First-principles data

We ran r2SCAN+rVV10 on the Cd5OS4 (120) surface [I-4] and found that its ionization potential (IP) is 6.20 eV.